Q: What does r2SCAN ΔSCF on r2SCAN+rVV10 geometries give for an N atom (bonded to 2 C and Hf, and to Ti of the surface; N-C 1.46 to 1.47 Å, N-Hf 2.20 Å, N-surface Ti 2.29 Å; one of 2 alike) of intact adsorbed Hf(NMe2)4 on bare, unpassivated (100) TiN (at a coverage of 0.86/nm²) (remark: not checked against measurements)?
A: The initial-state N 1s CLS (ref.: N bonded to 2 C and Hf in gas-phase TDMAHf, work function Φ of the adsorbate-free surface added) is 0.80 eV.